[OFR2] BaCdO₂ [#123]: calculated E_gap = 0.00 eV
[PBEsol+D3(BJ)] SrMgAg₂In₂ [#164], +1% biaxial strain in the (0001) plane: DOS near E_F (about ±0.2 eV) = 0.436 states/eV per atom